Computed values

* gas-phase reaction Cu(hfac)2(AsH3) → Cu(hfac)2 + AsH3, hfac: hexafluoroacetylacetonato: PBE0-D3(BJ) Cu-As bond length to the leaving ligand in the reactant 2.951 Å, total Wiberg-Mayer bond order to the leaving ligand 0.09, relaxed force constant of the dissociating bond 11 N/m, QTAIM charge of the leaving ligand in the reactant 0.07 e, vertical electronic dissociation energy (unrelaxed fragments) 32 kJ/mol